First-principles data

| Compound | Symmetry | Functional | Crystal density [g/cc] | Signed distance to the hull of all other phases (positive above) [meV atom⁻¹] | Cohesion energy [eV per atom] |
|---|---|---|---|---|---|
| tetragonal NbMo2O6 (niobium molybdenum oxide) | P42/mnm | r²SCAN | 6.10 | 52 | 6.14 |